First-principles data

compound & space group & functional & remark & formation energy per atom [eV atom⁻¹] & expt. \\
\hline
orthorhombic Ba$_2$MgCdGa$_6$ & #21 & r2SCAN meta-GGA & - & -0.45 & - \\
Sc3NiGa3Si2 & P-62m & PET-OMat-S (machine-learned potential) & - & -0.68 & - \\
orthorhombic NbMo & #65 & RPA@r2SCAN & - & -0.08 & - \\
2H-SnS$_2$ & - & DFT-LDA & doubtful: it includes the strain energy of another functional's geometry & -0.51 & formation enthalpy = -167.4 kJ/mol (298 K) \\
tetragonal Be$_2$ZnCdSe$_4$ & #82 & r2SCAN+rVV10+SOC & - & -0.83 & - \\
monoclinic Sc$_2$Sn$_2$O$_7$ & #12 & AM05 & doubtful: it includes the strain energy of another functional's geometry & -2.36 & - \\
PdZr2 & I4/mcm & r2SCAN+SOC & - & -0.49 & - \\
orthorhombic Cu$_2$PbSe$_2$Te & #44 & DFT-LDA & doubtful: it includes the strain energy of another functional's geometry & -0.10 & - \\
trigonal NbReS$_3$Se & #156 & SCAN+rVV10 & doubtful: the cell isn't fully relaxed & -0.75 & - \\
monoclinic SrMg$_3$SnN$_4$ & #8 & SevenNet-0 (machine-learned potential) & - & -0.61 & - \\
Zr3S4Te2 & P-3m1 & DFT-LDA & - & -1.41 & - \\
rhombohedral MgCd$_2$ZnTe$_4$ & #160 & DFT-LDA & doubtful: it includes the strain energy of another functional's geometry & -0.44 & - \\
orthorhombic GaAl$_2$BSb$_4$ & #25 & r2SCAN meta-GGA & - & -0.01 & - \\
tetragonal Zr$_2$ReRh & #123 & LAK & doubtful: it includes the strain energy of another functional's geometry & -0.64 & - \\
rhombohedral PbGe$_2$Si$_2$ & #160 & r2SCAN+rVV10 & - & 0.24 & - \\
full-Heusler HfPd$_2$Sn & - & PET-OMat-S (machine-learned potential) & - & -0.70 & - \\
tetragonal TiIr$_2$Au & #123 & SCAN+rVV10 & - & -0.59 & - \\
orthorhombic Ta$_5$Zr & #65 & HSE06 hybrid DFT & - & 0.09 & - \\
tetragonal HfAgGa$_2$ & #123 & OFR2 & - & -0.31 & - \\
Be5S4Te & I-4m2 & SevenNet-0 (machine-learned potential) & - & -0.90 & - \\
monoclinic InAlS$_2$ & #9 & DFT-LDA & doubtful: it includes the strain energy of another functional's geometry & -0.99 & - \\
orthorhombic Sc$_2$Cd & #63 & r2SCAN meta-GGA & - & -0.23 & - \\
monoclinic Na$_2$AcLuSe$_4$ & #10 & SevenNet-0 (machine-learned potential) & - & -1.70 & - \\
trigonal Mg$_2$Cd$_3$HgTe$_6$ & #156 & AM05 & - & -0.50 & - \\
trigonal Cu$_2$Ga$_2$Al & #164 & DFT-LDA & - & -0.10 & - \\
Mn2Fe2PdPt & P2/m & HSE06 hybrid DFT & not the ground state & -0.21 & - \\
orthorhombic NbNiCu$_2$ & #59 & optB86b-vdW & - & -0.04 & - \\
Ga5N2As3 & I-4m2 & DFT (PBEsol) & - & -0.18 & - \\
Ti3TaGe2 & P-3m1 & HSE06 hybrid DFT & - & -0.55 & - \\
tetragonal Ir$_2$PtNiAl$_2$ & #99 & r2SCAN meta-GGA & - & -0.60 & - \\
tetragonal ZrTiPd$_2$Cu$_2$Al$_2$ & #115 & HSE06 hybrid DFT & doubtful: it includes the strain energy of another functional's geometry & -0.66 & - \\
triclinic CsKSb$_2$STe$_2$Se & #1 & HSE06 hybrid DFT & - & -0.68 & - \\